Calculated properties

* Ga-substituted wurtzite Al0.67Sc0.33N (16.7% cation-site substitution), biaxially strained (-3%) (0001) film, single Al24Sc16Ga8N48 SQS, coherent polarization reversal through the layered hexagonal phase: DFT (LDA) (remark: not checked against measurements) switching barrier 461.3 meV per formula unit, energy of the reversed state relative to the start, with the dopants left in place 1.2 meV per formula unit
* gaseous ZrCl3(OAc), name: (acetato)trichlorozirconium: ωB97M-V without VV10//ωB97X-D3(BJ) (remark: not checked against measurements) mean static electronic polarizability 16.5 Å³